Computed values

compound  space group  system  method  remark  result
monoclinic La₃Al₄GaSnO₁₄  #5  -  hybrid DFT (HSE06)  -  computed VBM–CBM gap 5.77 eV
orthorhombic Mo₅RuIrAl  #25  point defect Mo_{Ru}×, cell size N_atoms = 32  SCAN+rVV10  -  electronic density of states near the Fermi level (within about 0.4 eV) 0.617 states/eV per atom
hexagonal Au₂ZnGa₂  #194  -  DFT (r2SCAN)  -  electronic density of states near the Fermi level (within about 0.4 eV) 0.344 states/eV per atom
tetragonal CaY₂Au₃  #123  -  HISS  -  electronic density of states near the Fermi level (within about 0.4 eV) 0.461 states/eV per atom
CaIn2Ir4Sn4  -  (001) film, about 14 Å thick (on the ordered crystal's own axes), with Ge for the outermost Sn  hybrid DFT (HSE06)  -  electron work function 4.95 eV
monoclinic CuSn₂GaO₄  #12  point defect V_{O}× (next to 1 Cu, 2 Ga and 1 Sn), 32-atom supercell, elemental reference states  DFT (r2SCAN)  -  E_f 4.38 eV
orthorhombic SrPtO₃  #63  -  MACE-MPA-0 (machine-learned potential)  without LO-TO splitting  highest-frequency Γ mode without LO–TO splitting 531 cm⁻¹
Ga3NAsSb  Imm2  (100) surface, 11.2 Å film  DFT (r2SCAN)  doubtful: the gap is so narrow that the bands may be crossed or inverted  computed VBM–CBM gap 0.03 eV